1. pristine W(110), reaction [C5H13O2Si]* + Ru(tmm)(CO)3 → [C5H13O2Si]Ru(tmm)(CO)2* + CO (Ru(tmm)(CO)3 = tricarbonyl(trimethylenemethane)ruthenium) at a full inhibitor layer of trimethoxy(propyl)silane (bound by Si(nPr)(OMe)3 → SiC5H13O2* + CH2O* + ½ H2; 2.0 per nm²), 1.48 nm² periodic slab model: rev-vdW-DF2//r²SCAN+rVV10 (remark: not checked against measurements) ΔE, separated reactants → adsorbed products 1.15 eV
2. bare Mo(110), reaction MoO2Cl2 → MoO2Cl2* (between the inhibitors) at a full inhibitor layer of ethanethiol (bound by EtSH → C2H5S* + ½ H2; 5.9 per nm²), less one molecule per cell,, 1.54 nm² cell: optB88-vdW//r²SCAN+rVV10 (remark: not checked against measurements) ΔE, separated reactants → adsorbed products -3.36 eV
3. decomposition of adsorbed CCHCH(O)CHCCC to adsorbed CCHCH(O)CHCC and adsorbed atomic carbon on the Ru(10-11) surface: r²SCAN+rVV10//rev-vdW-DF2 (remark: not checked against measurements) reaction energy with each species adsorbed separately -0.91 eV
4. borophosphosilicate glass with three B and two P to 14 Si (modelled as Si28B6P4O75), reaction Si-O + H2 → Si-H + H-O of one molecule with one Si-O bond, lowest found in a search over such bonds: r²SCAN on r²SCAN+rVV10 geometries (remark: the same calculation in r2SCAN+rVV10 missed its lab check on reaction energies; the glass is a bond-switching model; includes a lasting rearrangement of the glass) overall reaction energy from the free gas molecule and guest-free glass to the product (negative if downhill) 0.61 eV
5. bond scission of adsorbed SiH2Cl2 that gives SiH2Cl* and Cl* on copper (111): r²SCAN+rVV10//rev-vdW-DF2 (remark: not checked against measurements) reaction energy with each species adsorbed separately -0.57 eV
6. Al(CH3)2(a) + RhCl3(a) → Al(CH3)2Cl(a) + RhCl2(a) on a Rh(111) surface: r²SCAN+rVV10//rev-vdW-DF2 (remark: this method puts whole depositions too far uphill; the slab's lower magnetic state isn't used) reaction energy with each species adsorbed separately -0.17 eV
7. SiOCH model surface of methylated a-SiO2 (2.8 Si-CH3/nm², 1.4 OH/nm²), reaction [C2H3O2]* + Ru(dmpd)2 → dmpd* + [C2H3O2]Ru(dmpd) (Ru(dmpd)2 = bis(2,4-dimethylpentadienyl)ruthenium) at a full inhibitor layer of acetic acid (bound by AcOH + OH* → C2H3O2* + H2O; 0.7 per nm²), 1.45 nm² periodic slab model: r²SCAN+rVV10 (remark: not checked against measurements; one patch of a glass that a learned potential made; the slab may have a lower form) reaction energy from the separated reactants to the separated products 1.65 eV
8. a-Al2O3 with 7.2 OH groups per nm² after chemisorption of Ru(PhEt)(Et-chd) at a surface O-H site to form O-Ru(PhEt)(Et-chd·H)*, reaction Ru(PhEt)(Et-chd·H)* + H2 → RuH(PhEt)(Et-chd·H)* + H* (with that H on an atom that held the fragment), 1.11 nm² periodic slab model: optB88-vdW//r²SCAN+rVV10 (remark: not checked against measurements; a product has no bond to the surface, and might desorb; one patch of a glass that a learned potential made; other bonds change too; the reference surface relaxed to a lower form; the slab has a lower form; the surface rearranged as it relaxed) ΔE, separated reactants → adsorbed products -1.03 eV
9. Cu2O(100) with 5.6 bridging OH per nm² (a model of copper's native oxide), reaction BuPO3H2 → O2P(OH)Bu* + H* (by O-H scission; BuPO3H2 = butylphosphonic acid), 1.43 nm² cell: r²SCAN+rVV10 (remark: not checked against measurements) ΔE, separated reactants → adsorbed products -1.72 eV
10. surface reaction SiH3SiH(ad) → SiH3(ad) + SiH(ad) on Si-terminated TiSi2(021) (C49 phase, axis order a < c < b): optB88-vdW//rev-vdW-DF2 (remark: not checked against measurements) reaction energy with each species adsorbed separately -0.69 eV
11. MoOI4* dissociation to MoI4* and O* on Mo/Si-terminated t-MoSi2(110): r²SCAN+rVV10//rev-vdW-DF2 (remark: this method puts whole depositions too far uphill) reaction energy with each species adsorbed separately -0.80 eV